Calculated properties

Co6TiSi4 [P-6m2], at 2 GPa by WC → density of states within about 0.4 eV of the Fermi energy 0.739 states/eV per atom
elemental fluorine [Cmce] by HSE06+D3 → volume per atom 16 Å^3/atom
C16H8N2 [P-1], pressurized to 2 GPa by EV93 → theoretical minimum direct band gap 1.500 eV
Mn2PbAl [P4/mmm] by optB86b-vdW → volume per atom 17 Å^3/atom
PbGe2Cl6 [C2/m], -1% strain applied along the [100] axis by r2SCAN+rVV10 → hole effective mass m_h* harmonically averaged over directions 2.469 m_0
Ba4Zn2PNAs2 [Pm], (001) in-plane biaxial strain of -1% by SevenNet-l3i5 (machine-learned potential) → volume per atom 30 Å^3/atom
Hg2Mg3S4Se [I-4m2] by MGGAC → conduction-band effective mass 0.25 m_0
Fe2Cr3Se8 [R3m] by LAK → magnetic moment per atom 0.6 μB/atom
CrPd5Te [P4/mmm], pressurized to 8 GPa by DFT (PBEsol) → volume per atom 16 Å^3/atom
ZnGa3AsTe4 [P1] by DFT (r2SCAN) → volume per atom 29 Å^3/atom
La5ScP6 [C2/m] by PET-OMAD-S (machine-learned potential) → formation energy -1.4 eV/atom
La3Pd4Si4 [Immm] by DFT (r2SCAN) → formation energy -1.0 eV/atom
Sr2Mg2ZnHg3Si4 [Cm] by vdW-DF3-opt1 → volume per atom 22 Å^3/atom
InSb3S2Te4 [Pm], (001) in-plane biaxial strain of -2% by HSE06+D3 → theoretical E_gap 0.5 eV
Ir7NiGe4 [C2/m] by DFT (PBEsol) → volume per atom 14 Å^3/atom
Hf2FePtSb2 [I-42d], +2.4% (001) biaxial strain, out-of-plane dimension fixed by AK13 → hole effective mass m_h* harmonically averaged over directions 0.378 m_0